According to r2SCAN+rVV10, MnPt2AsF3 (P-1) has an average volume per atom of 16.2 Å³ per atom.
At the r2SCAN+U+rVV10 level, MnGeTeO6 (P312) shows an average volume per atom of 13.2 Å³ per atom.
At the HSE06+D3 level, Ag3CuTeS (P1) shows a calculated bandgap of 0.37 eV.
According to PBEsol+DMFT at 600 K with a fixed double counting, paramagnetic, Zr4V3CrAs4 (Pm) (double counting: fixed, bands: pbesol, kelvin: 600) has a band gap of the paramagnetic state from DMFT of 0.0 eV, a correlation-induced mass enhancement calculated with DMFT of 2.10, a Sommerfeld coefficient γ per formula unit from DMFT of 53.3 mJ/(mol K²), a long-time μ_loc (DMFT) of 1.69 μ_B and a DMFT local moment μ_loc (instantaneous) of 2.61 μ_B.
According to PBEsol+DMFT at 600 K with a fixed double counting, paramagnetic, Ti4Mn6AlGe (R-3m) has a band gap of the paramagnetic state from DMFT of 0.0 eV, a correlation-induced mass enhancement calculated with DMFT of 2.20, a Sommerfeld coefficient γ per formula unit from DMFT of 74.3 mJ/(mol K²), a largest single-axis instantaneous local moment from dynamical mean-field theory of 2.36 μ_B and a largest PM-state long-lived site magnetic moment along one axis calculated with DMFT of 1.10 μ_B.
According to DFT-r2SCAN, the (02-21) surface of ZnGe(NH3)2S3 (R3) (remark: may be polar) has a surface energy σ of 0.27 J/m2.
According to DFT-r2SCAN, Ca2MgMn2P2O2 (I4/mmm) has a largest site-resolved magnetic moment of 3.64 μ_B, a magnetization of 0.00 T and an energy change from FM to the most stable non-FM ordering of -559 meV per magnetic atom.
At the r2SCAN+U level, FeScRuO5 (Pmc21) shows an average volume per atom of 10.9 Å³ per atom.
At the DFT-r2SCAN level, CdFe2OTe3 (Pmc21) shows a net magnetization of 0.00 Bohr magnetons per atom.
At the DFT-r2SCAN level, KSrFe3O6 (C2221) shows an average volume per atom of 16.9 Å³ per atom.
At the r2SCAN+U level, NaTlRhMo2O3(PO4)3 (P21/m) shows a compression modulus of 128 GPa.
According to DFT-r2SCAN, K2Se2O7 (C2) has a ΔEf of -1.17 eV atom⁻¹.
According to r2SCAN+rVV10, TiCoNi2Sb4 (P3m1) has a density ρ of 8.00 g/cm3, a formation energy with respect to competing phases of 48 meV atom⁻¹, an E_coh of 4.21 eV atom⁻¹ and a DOS(EF) of 0.35 per eV per atom.
According to DFT-HSE06, RuPtP4 (P21) has a calculated Eg^dir of 1.52 eV and a calculated band gap with SOC of 1.02 eV.
According to DFT-HSE06, Na21CaZr12O35(NO2) (Cm) has a density ρ of 4.01 g/cm3 and a formation energy with respect to competing phases of 48 meV atom⁻¹.
According to DFT-r2SCAN, FeAl2Si (P21/c) (without spin polarization) has a ΔEf of -0.17 eV atom⁻¹.